Ba₃Ti₃O₆(BO₃)₂ in P31m, #157; r2SCAN meta-GGA; calculated density: 4.95 g/cm3; energy above the convex hull of competing phases: 12 meV/atom; cohesive energy: 6.55 eV per atom
Nb2Mn3Al in P63/mmc; r²SCAN+rVV10; calculated density: 7.16 g/cm3; energy above the convex hull of competing phases: -13 meV/atom; cohesive energy: 4.81 eV per atom; N(EF): 0.58 per eV per atom
Sc₄C₂S in R3̄m, #166; r2SCAN meta-GGA; calculated density: 3.40 g/cm3; energy above the convex hull of competing phases: 9 meV/atom; cohesive energy: 6.04 eV per atom; N(EF): 0.23 per eV per atom
Ba7In3O2 in Cmmm; rev-vdW-DF2; calculated density: 5.65 g/cm3; energy above the convex hull of competing phases: 7 meV/atom; N(EF): 0.66 per eV per atom
stannite-type Cu₂FeSnSe₄; r2SCAN meta-GGA; calculated density: 5.58 g/cm3; energy above the convex hull of competing phases: 28 meV/atom; cohesive energy: 3.59 eV per atom [observed: density = 5.63 g/cm³ (tetragonal, X-ray density)]
Li₂VF₅ in C2/c, #15; r²SCAN+U; calculated density: 3.18 g/cm3; energy above the convex hull of competing phases: 2 meV/atom
AuAl in Pnma, #62; r2SCAN meta-GGA; calculated density: 10.77 g/cm3; energy above the convex hull of competing phases: 5 meV/atom; cohesive energy: 3.91 eV per atom; N(EF): 0.23 per eV per atom [observed: AuAl (distorted MnP (B31) type, P21/m): density = 11 g/cm³ (X-ray density, Guinier X-ray diffraction)]
Li₂Fe₃F₈ in P4₃32, #212; r²SCAN+U; calculated density: 3.58 g/cm3; energy above the convex hull of competing phases: 43 meV/atom
LaCuTe₂ in P2₁/c, #14; r2SCAN meta-GGA; calculated density: 6.70 g/cm3; energy above the convex hull of competing phases: 30 meV/atom; cohesive energy: 4.28 eV per atom
rhombohedral BiFeO₃; r2SCAN meta-GGA; calculated density: 8.34 g/cm3; energy above the convex hull of competing phases: 8 meV/atom; cohesive energy: 4.57 eV per atom [observed: density = 8.33 g/cm³ (rhombohedral R3c, powder, X-ray density, XRD Rietveld)]
rock-salt SnTe; r2SCAN meta-GGA; calculated density: 6.33 g/cm3; energy above the convex hull of competing phases: -31 meV/atom; cohesive energy: 3.03 eV per atom [observed: density = 6.44 g/cm³, cohesive energy = 568 kJ/mol, or 2.94 eV per atom (heats of formation)]
PbGa2O4 in Ama2; r²SCAN+rVV10; calculated density: 6.55 g/cm3; energy above the convex hull of competing phases: 20 meV/atom; cohesive energy: 4.81 eV per atom